Simulation summary

α-cristobalite SiO2(101) with 4.9 single silanols per nm², band of the O-H stretch of weakly hydrogen-bonded OH bonded to Si (the 2nd highest in wavenumber of 3 such; one mode per cell) at the reacting site after the step Hf-O-H* + ZrCl4 → Hf-O-ZrCl3* + HCl (earlier: HfCl4 binds at O-H and loses Cl as HCl, then H2O replaces the grafted group's Cl with OH, releasing HCl (three times)), 1.6 nm² cell by r2SCAN+rVV10 (remark: the product may have lower forms) => mean length of the stretching bonds 0.968 Å, Cartesian force constant between the bond's two atoms (along the bond) 46.7 eV/Å², hydrogen-bond length from H to Cl 2.42 Å